BaAg2GaGe(100) surface (space group P4/nmm), film thickness 6.8 Å; PBEsol; calculated energy gap: 0.00 eV
Au5Cu (space group P-62m), (10-10) surface, 12.7 Å film; HSEsol; calculated energy gap: 0.00 eV
CaY4Rh5 (space group P4/mmm); HSE12s; calculated energy gap: 0.00 eV
Cs2AcYTe4 (space group Imm2); PBEsol; calculated energy gap: 1.44 eV
Nb4CuGaC2(11-20) surface (space group P-6m2), film thickness 4.7 Å; HSE06; calculated energy gap: 0.00 eV
BaLaZn2Si2(11-20) surface (space group P-3m1), film thickness 6.4 Å; HSE06; calculated energy gap: 0.00 eV
BaY2Ag3(110) surface (space group P4/mmm), film thickness 7.9 Å; HSE06; calculated energy gap: 0.00 eV
Mn2Rh3Si(010) surface (space group Cmmm), film thickness 12.6 Å; PBEsol; calculated energy gap: 0.00 eV
Y2Au2Pb(100) surface (space group P42/mnm), film thickness 15.9 Å; HSE06; calculated energy gap: 0.00 eV
In3Al2N4As (space group R3m); HSEsol; calculated energy gap: 0.00 eV
MnCo (space group Pmma); PBEsol; calculated energy gap: 0.00 eV
Pd4Ni2Ge2Si (space group Amm2), (010) surface, 10.9 Å film; HISS; calculated energy gap: 0.00 eV
ordered Rb0.5K0.5GaH (space group Cm); HSE12; calculated energy gap: 0.00 eV
NbW8, film with its surfaces parallel to the (100) planes, thickness ~10 Å, Ta replacing the outermost W atoms; HSE06; calculated energy gap: 0.00 eV
Y2PdGa(110) surface (space group P4/mmm), film thickness 4.9 Å; HISS; calculated energy gap: 0.00 eV
SrNiSi2 (space group R3m); mBEEF; calculated energy gap: 0.00 eV
Co2Pd5AuNi6 (space group C2); HSE06; calculated energy gap: 0.00 eV
nickel carbide(11-20) surface (space group P6322), film thickness 4.5 Å; HISS; calculated energy gap: 0.00 eV
GST124 (space group Pbam); LDA; calculated energy gap: 0.00 eV
Zn3Se2Te(100) surface (space group I-4m2), film thickness 8.2 Å; r²SCAN+SOC; calculated energy gap: 1.98 eV
MgSc2Hf (space group P4/mmm), (110) surface, 4.5 Å film; HSE06; calculated energy gap: 0.00 eV
Hf3Ti2TaN6(010) surface (space group C2/m), film thickness 14.0 Å; HISS; calculated energy gap: 0.00 eV
KRuTeO6(11-20) surface (space group P312), film thickness 10.4 Å; HSE06 (remark: not the ground state); calculated energy gap: 1.34 eV
Zn2ZrF8 (space group C2/m); HSE06; calculated energy gap: 7.02 eV
TiMo4 (space group R-3m), (0001) surface, 4.5 Å film; optB86b-vdW; calculated energy gap: 0.00 eV
YURh4B4C2 (space group Cmmm); PBEsol; calculated energy gap: 0.00 eV
Ti2FePtSb2(110) surface (space group I-42d), film thickness 8.5 Å; LDA; calculated energy gap: 0.25 eV
Sr2AuBi, film with its surfaces parallel to the (110) planes, thickness ~8 Å, Sb replacing the outermost Bi atoms; HSE06; calculated energy gap: 0.25 eV
SrY4Se5(100) surface (space group C2/m), film thickness 11.8 Å; HSEsol; calculated energy gap: 0.00 eV
Ir2CoZn (space group I-4m2); PBEsol+DMFT; calculated energy gap: 0.00 eV
MgAgP(110) surface (space group F-43m), film thickness 8.6 Å; HSE06; calculated energy gap: 0.79 eV
BaAu2SnS4(010) surface (space group I222), film thickness 3.8 Å; HISS; calculated energy gap: 3.27 eV